First-principles data

With DFT-r2SCAN, we obtain for Ca2(NO3)(OH)3 (#189) a net magnetic moment μ of 0.0 μB/atom.
Calculations on NbOI2 (P-1) with r2SCAN+rVV10 yield a net magnetic moment μ of 0.0 μB/atom.